Simulation summary

Within GGA-PBEsol, H₆NiO₃F₃ (R3m) is found to have a density of 2.667 g/cm³, a mean distance to the nearest neighbour of 1.202 Å and a mean distance from the Ni site to its 6 nearest neighbours of 1.901 Å. MgZnO₂ (C2/m) ((001)-plane biaxial strain: +1.5%) was studied in PET-MAD-S 1.6 (machine-learned potential), where its energy relative to the unstrained cell equals 4.574 meV/atom and its mean in-plane stress, positive in tension equals 5.033 GPa. Within PET-OMat-S (machine-learned potential), RuPtNi₃Al₅ (P4mm) is found to have a bulk modulus of 169 GPa. Within HSE, MgAg₂MoSe₄ (I4̄) (remark: not the ground state) is found to have a net moment of 0.25 μB/atom.